PET-OMat-S (machine-learned potential) gives Ti₂FeCu₉ in P4/mmm, tetragonal a ΔEf of 0.13 eV per atom.
rSCAN gives WC in P4/nmm a ΔEf of 0.19 eV per atom. Experiment gives WC (hexagonal, P-6m2) a formation enthalpy of -38.1 kJ/mol (298 K, error above 10%).
DFT (LDA) gives Hf₃Mo₄N₇ in C2/m, monoclinic (remark: doubtful: it includes the strain energy of another functional's geometry) a ΔEf of -1.48 eV per atom.
r2SCAN+rVV10 predicts that TiNiSi₃ in Cmmm, orthorhombic has a ΔEf of -0.44 eV per atom.
DFT-PBEsol predicts that RuCo4Ag3 in Pmmm has a ΔEf of 0.48 eV per atom.
DFT-HSE06 predicts that MnAl₂PbO₆ in R3, rhombohedral (remark: not the ground state) has a ΔEf of -2.09 eV per atom.
PET-MAD-S 1.6 (machine-learned potential) predicts that In3Al2N2P3 in R3m has a ΔEf of -0.38 eV per atom.
r2SCAN-L gives zinc-blende ZnSe in F-43m (started as zinc blende) a ΔEf of -0.79 eV per atom. Measurements on ZnSe (F-43m) find a formation enthalpy of -163 kJ/mol (298 K).
HSE06+D3(BJ) gives C₅H₄Cl₂OS₂ in C2/c, monoclinic a ΔEf of -0.23 eV per atom.
DFT-r2SCAN gives NbGaO₂ in R-3m, rhombohedral a ΔEf of -1.85 eV per atom.
MS1 predicts that WMo2S2Se4 in P3m1 (remark: doubtful: it includes the strain energy of another functional's geometry) has a ΔEf of -0.66 eV per atom.
RPA@r2SCAN predicts that ScB3N4 in Amm2 has a ΔEf of -0.78 eV per atom.
DFT-PBEsol predicts that Cu₂ZnGaTe₄ in Ama2, orthorhombic has a ΔEf of -0.21 eV per atom.
PET-MAD-S 1.6+D3(BJ) (machine-learned potential) predicts that MgHg6Te7 in R3m has a ΔEf of -0.31 eV per atom.
PET-OMAD-S (machine-learned potential) gives PbCd₂Te₃ in C2/c, monoclinic a ΔEf of -0.29 eV per atom.
DFT-r2SCAN gives In₄AlPAs₄ in Imm2, orthorhombic a ΔEf of -0.43 eV per atom.
PET-OMat-S (machine-learned potential) predicts that TaCr₈ in I4/mmm, tetragonal has a ΔEf of 0.04 eV per atom.
DFT-PBEsol predicts that V₄FeS₄ in I4/m, tetragonal has a ΔEf of -0.96 eV per atom.
MS1 gives BeAg2SiS4 in P1 (remark: doubtful: it includes the strain energy of another functional's geometry) a ΔEf of -0.53 eV per atom.
SevenNet-0 (machine-learned potential) gives Pb₇STe₆ in C2/m, monoclinic a ΔEf of -0.44 eV per atom.
mBEEF gives Pd5As in C2/m (remark: doubtful: it includes the strain energy of another functional's geometry) a ΔEf of -0.34 eV per atom.
MS1 predicts that Al₂GeSe in I-42d, tetragonal has a ΔEf of -0.42 eV per atom.
DFT-PBEsol predicts that PbHg₄Se₂Te₃ in C2/m, monoclinic has a ΔEf of -0.14 eV per atom.
PET-OMat-S (machine-learned potential) predicts that NaLa2TlTe4 in P2/m has a ΔEf of -1.29 eV per atom.
DFT-PBEsol predicts that BeMg₂SSe₂ in Imm2, orthorhombic has a ΔEf of -1.08 eV per atom.
SOGGA11 predicts that Cd₄HfSiO₈ in P2/m, monoclinic (remark: doubtful: it includes the strain energy of another functional's geometry) has a ΔEf of -1.49 eV per atom.
DFT-r2SCAN predicts that MgSn2As2 in R-3m has a ΔEf of -0.27 eV per atom.
rev-vdW-DF2 predicts that Pd2GeO6 in C2/m has a ΔEf of -0.91 eV per atom.
DFT-PBEsol predicts that YCoMn in Pmma has a ΔEf of 0.01 eV per atom.
rMS-RPBEl predicts that TiSn₄S₁₀ in P-3m1, trigonal (remark: doubtful: it includes the strain energy of another functional's geometry) has a ΔEf of -0.46 eV per atom.
DFT-PBEsol gives Ta₄V₃W in P4/mmm, tetragonal a ΔEf of 0.00 eV per atom.
DFT-r2SCAN gives Sr2Au3AlPb4 in P-4m2 a ΔEf of -0.41 eV per atom.